r²SCAN+SOC gives an Y6Sb5Se(010) slab (C2/m, no. 12) (12.8-Å-thick slab) an E_vac − E_F of 3.86 eV.
PBEsol predicts that a PtSbSe(100) slab (Pmn21, no. 31) (10.2-Å-thick slab) has an E_vac − E_F of 4.77 eV.
r²SCAN+SOC predicts that a TaAl(10-10) slab (P63/mmc, no. 194) (12.6-Å-thick slab) has an E_vac − E_F of 4.42 eV.
LDA predicts that a CoB(110) slab (I41/amd, no. 141) (5.2-Å-thick slab) has an E_vac − E_F of 5.55 eV.
HSE06 gives a Mg7Zn2Al2(100) slab (C2/m, no. 12) (10.6-Å-thick slab) an E_vac − E_F of 3.72 eV.
WC predicts that an Y3Ru2Zn(101) slab (P4/mmm, no. 123) (12.9-Å-thick slab) has an E_vac − E_F of 2.89 eV.
r2SCAN gives a W7Cr6(10-11) slab (R-3m, no. 166) (8.2-Å-thick slab) an E_vac − E_F of 4.50 eV.
r²SCAN+SOC predicts that a SrAuIn(100) slab (Pnma, no. 62) (15.3-Å-thick slab) has an E_vac − E_F of 3.80 eV.
HSE06 predicts that a (10-10)-cut slab of Mg5Cu (thickness ≈ 9 Å, indexed as {11-20} in the underlying hexagonal cell, Zn substituted for the outermost Mg) has an E_vac − E_F of 4.03 eV.
PBEsol predicts that a (100)-cut slab of Ti3GaAl2 (thickness ≈ 8 Å, indexed as {112} in the underlying tetragonal cell, Ge substituted for the outermost Al) has an E_vac − E_F of 3.96 eV.
LAK gives a β-PtO2(001) slab (4.7-Å-thick slab) an E_vac − E_F of 5.61 eV.
PBEsol gives a ScIrGa(100) slab (Pnma, no. 62) (6.3-Å-thick slab) an E_vac − E_F of 3.23 eV.
optB88-vdW gives a (110) film of La2AgCu (about 8 Å thick, with Au for the outermost Ag) an E_vac − E_F of 2.43 eV.
vdW-DF-C09 gives a Pd4AuIn(100) slab (C2/m, no. 12) (16.8-Å-thick slab) an E_vac − E_F of 4.63 eV.
r2SCAN gives the (10-10) surface of YbZnSn (P63mc) (4.0 Å film) an E_vac − E_F of 3.79 eV.
PBEsol gives an AuHf(001) slab (P4/nmm, no. 129) (12.5-Å-thick slab) an E_vac − E_F of 4.11 eV.
HSE12s gives the (100) surface of MgNiSn2 (Cmmm) (11.5 Å film) an E_vac − E_F of 4.20 eV.
r2SCAN gives the (110) surface of Au5CuBi4 (I4) (6.1 Å film) (remark: doubtful: the k-mesh, or the interpolation on it, may be too coarse) an E_vac − E_F of 4.17 eV.
PBEsol gives a Mg2Ir3Zn3(010) slab (Amm2, no. 38) (17.8-Å-thick slab) an E_vac − E_F of 4.64 eV.
PBEsol gives a (101)-cut slab of TiAg (≈14 Å thick, Ag → Au substitution at the outermost Ag sites) an E_vac − E_F of 4.46 eV.
HSE06 predicts that a BaY3Ru(10-10) slab (P63/mmc, no. 194) (20.2-Å-thick slab) has an E_vac − E_F of 2.67 eV.
HSE06 gives a SrFe2NAs(100) slab (Cmcm, no. 63) (5.8-Å-thick slab) (remark: doubtful) an E_vac − E_F of 3.37 eV.
r2SCAN gives the (100) surface of V5Ru2 (C2/m) (4.6 Å film) an E_vac − E_F of 4.08 eV.
PBEsol+SOC gives a Cr(311) slab (Im-3m, no. 229) (3.8-Å-thick slab) (remark: doubtful) an E_vac − E_F of 4.07 eV. Experiment gives Cr (Im-3m) a work function of 4.5 eV (in vacuum).
r2SCAN gives a Ga-III(110) slab (I4/mmm, no. 139) (14.0-Å-thick slab) an E_vac − E_F of 4.38 eV. When Ga (phase not stated) is measured, the work function is 4.2 eV (polycrystal or average over low-index faces).
MS0 predicts that a Nb2Ru3Al(110) slab (P4/mmm, no. 123) (4.4-Å-thick slab) has an E_vac − E_F of 4.57 eV.
HSE06 predicts that an IrCo2Al4(0001) slab (R-3m, no. 166) (19.4-Å-thick slab) has an E_vac − E_F of 4.56 eV.
HSE06 predicts that a (100) film of YRh2B2C (about 8 Å thick, with Ir for the outermost Rh) (remark: doubtful) has an E_vac − E_F of 4.50 eV.
r²SCAN+rVV10 gives a CrIr2(001) slab (Cmcm, no. 63) (8.5-Å-thick slab) an E_vac − E_F of 5.33 eV.
r2SCAN gives a Ca3Ag2Zn(110) slab (P4/mmm, no. 123) (10.2-Å-thick slab) an E_vac − E_F of 2.92 eV.
r2SCAN predicts that a Sr2Mg6Zn3(10-10) slab (P-62m, no. 189) (22.1-Å-thick slab) has an E_vac − E_F of 3.24 eV.
PBEsol predicts that a (001)-cut slab of CaPdIn2 (≈8 Å thick, In → Al substitution at the outermost In sites) has an E_vac − E_F of 4.01 eV.